DFT results

HSE06 hybrid DFT gives the tetragonal SrAu2O4(121) surface [I4_1/a, No. 88] (outermost layer Au, subsurface O, from the bulk band edges) an E_vac − E_VBM of 7.1 eV. r²SCAN+U gives the (010) surface of Na2VO(P2O7) [P21/c] (ending in Na over O and O, from the bulk band edges) an E_vac − E_VBM of 5.4 eV. HSE06 hybrid DFT gives the (010) surface of Y5GaS9 [P-1] (ending in half a plane of S over S, from the bulk band edges) an E_vac − E_VBM of 7.4 eV. HSE06 hybrid DFT predicts that the tetragonal Ag2BeSiS4(001) surface [I-4, No. 82] (outermost layer half a layer of AgBe, subsurface 2 S, from the bulk band edges) has an E_vac − E_VBM of 6.9 eV. r2SCAN meta-GGA predicts that the monoclinic Ge5Si11(100) surface [Cm, No. 8] (outermost layer Ge2Si2, subsurface GeSi3 and Ge2Si2, from the bulk band edges) has an E_vac − E_VBM of 4.9 eV. r2SCAN meta-GGA predicts that the (001) surface of CaGe4O9 [C2] (ending in O over Ge, from the bulk band edges) has an E_vac − E_VBM of 8.2 eV. r²SCAN+rVV10 gives the (0001) surface of InIrSe3 [R-3] (ending in half a plane of In over 3 Se, from the bulk band edges) an E_vac − E_VBM of 5.0 eV. HSE06 hybrid DFT gives the orthorhombic Mg2CdZn2Se5(152) surface [Imm2, No. 44] (outermost layer Mg2CdZn2Se5, subsurface Mg2CdZn2Se5, from the bulk band edges) an E_vac − E_VBM of 6.3 eV. HSE06 hybrid DFT predicts that the monoclinic AgGaTeSe(11-1) surface [Cc, No. 9] (outermost layer Ag, subsurface Se, from the bulk band edges) has an E_vac − E_VBM of 5.4 eV. r2SCAN meta-GGA predicts that the (130) surface of Ca3C3Cl2 [Cmcm] (ending in Cl over Ca, from the bulk band edges) has an E_vac − E_VBM of 3.5 eV. HSE06 hybrid DFT predicts that the orthorhombic AgCrHfS4(001) surface [Imma, No. 74] (outermost layer 2 S, subsurface 2 Hf, from the bulk band edges) has an E_vac − E_VBM of 6.2 eV. r2SCAN meta-GGA predicts that the tetragonal Mg2Zn3SeS4(100) surface [I-4m2, No. 119] (outermost layer Mg2Zn3SeS4, subsurface Mg2Zn3SeS4, from the bulk band edges) has an E_vac − E_VBM of 6.5 eV.